First-principles data

| Crystal | Symmetry | Case | Functional | Remark | Result |
|---|---|---|---|---|---|
| TlPt6Mg5 | P4/nmm | - | DFT-r2SCAN | - | V/N 17 Å3/atom |
| antifluorite lithium oxide | - | - | evGW0 from r2SCAN | - | Eg^dir (evGW₀) 9.11 eV |
| SnNi2Sb | P-6m2 | - | r2SCAN+rVV10 | - | total magnetic moment per atom 0.0 Bohr magnetons per atom |
| AlWSi | Fdd2 | - | DFT-r2SCAN | - | shear modulus of elasticity 121 GPa; elastic modulus 303 GPa |
| ScYN2 | R-3m | - | DFT-HSE06 | - | total magnetic moment per atom 0.0 Bohr magnetons per atom |
| (11-20) CdMg3Te3S surface | R3m | against: water | r2SCAN+rVV10 | - | IE (semilocal DFT) 5.98 eV; electron affinity (semilocal DFT) 3.74 eV |
| Ti2MoTe2S4 | P63/mmc | - | r2SCAN+rVV10 | - | ΔEf -1.1 eV atom⁻¹ |
| NdTaO4 | I222 | - | r2SCAN, Reuss's bound at 300 K | - | r2SCAN-calculated K_Reuss at 300 K 115.8 GPa |
| LiTi2Ir | P4/nmm | - | DFT-PBEsol | the magnetic order is undecided | maximum local magnetic moment 0.44 μ_B; magnetic polarization J 0.11 T; spin polarization ratio at the Fermi energy (absolute value) 25 %; energy of the lowest non-ferromagnetic order relative to the ferromagnetic state 0.0 meV per magnetic atom |
| Nb3Ti8SbO26 | P2/m | - | DFT-r2SCAN | - | shear modulus of elasticity 69 GPa; elastic modulus 184 GPa |
| ZrBe4N4 | P4/nbm | - | DFT-r2SCAN | - | total magnetic moment per atom 0.0 Bohr magnetons per atom |
| (211) GaIn3Pt4Ta4 surface | P-43m | - | r2SCAN+rVV10 | may be polar | surface energy σ 2.4 J/m² |
| (310) AlBeZnPN4 surface | Pna2_1 | - | DFT-r2SCAN | - | surface energy σ 1.9 J/m² |
| Sr2IrO4 | P-62m | - | a learned potential, on slabs that it relaxed and DFT didn't | - | average surface energy of the equilibrium crystal shape from slabs relaxed with a machine-learned potential rather than DFT 1.22 J/m²; Wulff area fraction of the main facet family from slabs relaxed with a machine-learning potential but not with DFT 46 %; Wulff shape flatness (MLIP-relaxed slabs, no DFT relaxation) 1.09; elongation of the Wulff polyhedron based on surface slabs relaxed by a machine-learned force field instead of DFT 1; equilibrium morphology sphericity (slabs optimised by ML potential, not by DFT) 0.94 |
| Au7Pd3 | C2/m | - | DFT-r2SCAN | - | B0 164 GPa |
| Al4HfC4 | P6_3mc | - | DFT-r2SCAN | - | ΔEf -0.4 eV atom⁻¹ |
| copper monotelluride (CuTe) | P6_3mc | - | r2SCAN+rVV10, for its lowest face | - | E_surf 0.36 J/m²; work function Φ 5.27 eV |
| AlAgP2S6 | C2 | - | r2SCAN+rVV10 | - | shear modulus of elasticity 20 GPa; elastic modulus 51 GPa |
| (211) MgCaCs2F6 surface | Pm-3m | - | r2SCAN+rVV10 | - | surface energy σ 1.0 J/m² |
| TiScN2 | P6_3/mmc | - | DFT-r2SCAN | - | maximum local magnetic moment 0.32 μ_B; magnetic polarization J 0.00 T; spin polarization ratio at the Fermi energy (absolute value) 0.00 %; energy of the lowest non-ferromagnetic order relative to the ferromagnetic state -5 meV per magnetic atom |
| Zr4HfMgN6 | R-3m | - | DFT-r2SCAN | - | total magnetic moment per atom 0.0 Bohr magnetons per atom |
| SrMnSiO5 | P-1 | - | DFT-r2SCAN | - | B0 110 GPa |
| Bi6EuGe5Te15 | P31m | - | r2SCAN+rVV10 | - | ΔEf -0.3 eV atom⁻¹ |
| ZrAgRbS3 | Cmcm | - | DD-RSH-CAM with spin-orbit coupling | - | calculated band gap 2.0 eV |